Computed values

MACE-MPA-0 (machine-learned potential) run on IrLiSe2 (P-3m1, no. 164) (remark: without LO-TO splitting) finished: top zone-centre optical mode = 217 cm⁻¹
r²SCAN run on ZnCd2MgS4 (P3m1, no. 156) finished: density ρ = 3.956 g/cm3, avg. NN distance rNN = 2.442 Å, unit-cell parameter a = 4.029 Å, cell length c = 13.22 Å, average distance from the S site to its 4 nearest neighbors = 2.473 Å
r²SCAN run on SnZnO3 (C2/m, no. 12) (remark: without LO-TO splitting) finished: top zone-centre optical mode = 690 cm⁻¹
GGA-PBEsol run on AuBa2P (R-3m, no. 166) (remark: doubtful) finished: orientationally averaged effective hole mass (harmonic average) = 1.905 mₑ
BEEF-vdW run on NbTa3As4S4 (Pm, no. 6) finished: electronic density of states near the Fermi level (within about 0.4 eV) = 0.662 states/eV per atom
HSEsol run on La2Mg (Cmcm, no. 63) finished: computed VBM–CBM gap = 0.00 eV
B3LYP run on Cs3F2Cl (P-3m1) finished: computed lowest direct band-gap energy E_dir = 6.554 eV
r²SCAN run on TlY2CsSe4 (P-6m2, no. 187) (remark: without LO-TO splitting) finished: top zone-centre optical mode = 229 cm⁻¹
BEEF-vdW run on ZnAu2Pd (I-4m2, no. 119) finished: basal-plane ρλ = 14.43 10⁻¹⁶ Ω m², ρ × λ parallel to the c axis = 7.849 10⁻¹⁶ Ω m²
GGA-PBEsol run on Sr2CAs2ClBr (Cm), -1% uniaxial strain along [010] finished: atomic volume = 28.3 A^3/atom
rVV10 run on Ga4Se3S (P63mc) finished: heat of formation = -0.60 eV atom⁻¹
vdW-DF3-opt2 run on Zn3Ti (P4/mmm, no. 123) (remark: doubtful) finished: Fermi velocity averaged over the Fermi surface = 4.957 10⁵ m/s
PBEsol0 run on ZnMg4Se5 (I4/m, no. 87) finished: atomic volume = 19.6 A^3/atom
r²SCAN run on NbN (Pm-3m, no. 221) finished: electronic density of states near the Fermi level (within about 0.2 eV) = 0.795 states/eV per atom
r²SCAN run on NiNbGe (P4/nmm, no. 129) finished: ρ × λ parallel to the c axis = 7.503 10⁻¹⁶ Ω m²
HSE run on rhombohedral NbKO3 (R3m, no. 160) finished: computed VBM–CBM gap = 3.69 eV